Simulation summary

DFT-HSE06 predicts that the (Vac$_{O}$–Si$_{Hf}$) defect complex in ferroelectric orthorhombic HfO$_{2}$ (charge -1, spin 1/2, on the O site with 3 Hf at a mean 2.10 Å, about C1 symmetry, nucleus: Hf with 7 O at 2.07 to 2.26 Å, 3.15 Å from the atom with the most spin) (remark: the electron may be partly the host's own; the isotropic part lacks core polarization) has a principal ¹⁷⁷Hf hyperfine value (smallest in size) of 1.27 MHz, a principal ¹⁷⁷Hf hyperfine value (middle in size) of -4.21 MHz and a principal ¹⁷⁷Hf hyperfine value (largest in size) of -5.84 MHz. DFT-HSE06 predicts that the (P$_{Ge}$–Hf$_{Ge}$) defect complex in α-quartz GeO$_{2}$ (P3$_{1}$21, no. 152) (charge 0, spin 1/2, about C1 symmetry, nucleus: Hf with 5 O at 1.92 to 2.23 Å, part of the defect, 4.63 Å from the atom with the most spin) (remark: this charge is never the stable one; the isotropic part lacks core polarization) has a principal ¹⁷⁷Hf hyperfine value (smallest in size) of 6.03 MHz, a principal ¹⁷⁷Hf hyperfine value (middle in size) of 6.24 MHz and a principal ¹⁷⁷Hf hyperfine value (largest in size) of 7.94 MHz.